Computed values

| Crystal | Space group | Functional | Result |
|---|---|---|---|
| C12H16Cu2N8 | Fdd2 | r²SCAN+rVV10 shifted to the HSE06 gap | real part of the refractive index for E ∥ a at 589 nm 1.80; refractive index at 589 nm for light polarized along b 1.77; refractive index for 589 nm light polarised parallel to the c-axis 1.67 |
| GdPd | Cmcm | r2SCAN | Gd 5d orbital occupancy per atom 2.0; centroid of the occupied Gd 5d PDOS (EF = 0) -2.32 eV; Gd 4f orbital occupancy per atom 7.0; centroid of the occupied Gd 4f PDOS (EF = 0) -5.58 eV; Pd 4d orbital occupancy per atom 9.3; centroid of the occupied Pd 4d PDOS (EF = 0) -3.46 eV |
| Eu(BH4)3 | Fm-3c | r2SCAN | energy above the convex hull 77 meV/atom; cohesive energy of the solid 3.28 eV atom⁻¹; crystal density 1.85 g cm⁻³ |
| SrTeSe2 | Cmc2_1 | r²SCAN+rVV10 | average Bader volume of Sr 19.5 Å3; average Bader volume of Te 34.6 Å3; average Bader volume of Se 35.4 Å3 |
| Ba2AgZn4Ga3 | P-4m2 | r2SCAN | C11 98.2 GPa; C12 18.0 GPa; C13 41.6 GPa; C33 75.2 GPa; C44 33.2 GPa; C66 18.4 GPa |
| BiCuTeO6 | P4_2nm | r²SCAN+U | DOS at EF with SOC 0.16 per eV per atom |
| Ca2Ir4GeP3 | P-4m2 | r2SCAN | zz component of the Ca electric-field-gradient tensor in its principal axis system 1.12 ×10²¹ V/m²; Ca-site field-gradient asymmetry parameter 0.53; absolute value of eQV_zz/h at the calcium nucleus 1.11 MHz; max. NQR freq. (Ca) 0.231 MHz; zz component of the Ge electric-field-gradient tensor in its principal axis system -9.25 ×10²¹ V/m²; Ge-site field-gradient asymmetry parameter 0.00 |
| Zr6IrBi2 | P-62m | r2SCAN | shortest Zr–Ir bond length 2.69 Å; shortest Zr–Bi bond length 3.06 Å |
| Y3Pt12Sn | P4/mmm | r2SCAN | heat of formation -0.89 eV atom⁻¹ |
| Ag2CoPdF6 | P-1 | r²SCAN+U | K/G 3.51; longitudinal acoustic velocity 3.50 km s⁻¹; shear wave velocity 1.59 km s⁻¹; average sound velocity 1.79 km s⁻¹; θD 226 K; minimum lattice thermal conductivity 0.66 W/mK |
| C24H46Cl2P2Pd | P-1 | r²SCAN+rVV10 | Pd 4d orbital occupancy per atom 9.0; band center ε_4d − E_VBM of occupied Pd states -1.63 eV; C 2p orbital occupancy per atom 3.3; P 3p orbital occupancy per atom 2.9; H 1s orbital occupancy per atom 0.7; band center ε_1s − E_VBM of occupied H states -4.65 eV |
| Sc5Al3 | P4/mmm | r2SCAN | C11 128 GPa; C12 23.4 GPa; C13 64.7 GPa; C33 102 GPa; C44 78.6 GPa; C66 52.5 GPa |
| Sr2Pd2Pb | C2/c | r2SCAN | average Sr Bader charge 1.33 e; average Pd Bader charge -1.02 e; average Pb Bader charge -0.63 e |
| telluronevskite (Bi3TeSe2) | - | r²SCAN+rVV10 | zz component of the Te electric-field-gradient tensor in its principal axis system 2.84 ×10²¹ V/m²; Te-site field-gradient asymmetry parameter 0.00 |
| Sr2RhIr3Ga4 | P-4m2 | r2SCAN | color coordinate L* 81; color coordinate a* -1; b* value 2; CIELAB chroma 2 |
| Ag2In2TeS3 | C2 | r²SCAN+rVV10 shifted to the HSE06 gap | index of refraction at 589 nm approximately perpendicular to the bc-plane 2.79; refractive index at 589 nm for light polarized along b 2.87; n (λ = 589 nm, E at 8° to c) 2.90 |